r2SCAN+rVV10 with HSE06 band edges predicts that Ga on Se's site in CaGa2Se4 (space group I422) (remark: further charges may be stable) has a (3+/2+) defect level above the top of the valence band of 0.66 eV, a (3+/2+) defect level below the bottom of the conduction band of 1.97 eV, a (2+/+) defect level above the top of the valence band of 0.73 eV, a (2+/+) defect level below the bottom of the conduction band of 1.90 eV, a (+/0) defect level above the top of the valence band of 1.58 eV and a donor ionization energy (+/0) of 1.05 eV.
r2SCAN+rVV10 with HSE06 band edges gives Cd on S's site in MgCd3S4 (space group P-43m) (remark: further charges may be stable) a (2+/0) defect level above the top of the valence band of 1.87 eV and a (2+/0) defect level below the bottom of the conduction band of 0.82 eV.
r2SCAN with HSE06 band edges gives the Li_Sr defect in strontium magnesium tetrafluoride (SrMgF4) (space group Cmc2_1) (remark: further charges may be stable) an acceptor ionization energy (0/−) of 2.70 eV and a (0/−) defect level below the bottom of the conduction band of 6.42 eV.
r2SCAN+rVV10 with HSE06 band edges predicts that the Si_Al defect in AlMgYSe4 (space group Imma) has a (+/0) defect level above the top of the valence band of 1.37 eV and a donor ionization energy (+/0) of 0.02 eV.